| compound | symmetry | theory | result |
|---|---|---|---|
| Ge<sub>2</sub>TiCl<sub>8</sub> | C2/m | rVV10 | lowest zone-centre optic mode frequency (negative when imaginary) -67.64 cm⁻¹ |
| GaAlNAs | P222<sub>1</sub> | PBEsol | lowest zone-centre optic mode frequency (negative when imaginary) 90.75 cm⁻¹; dimensionless electron–phonon coupling λ<sub>el</sub>-ph 0.460; electronic MFP λ<sub>e</sub> (T = 300 K) 8.886 nm |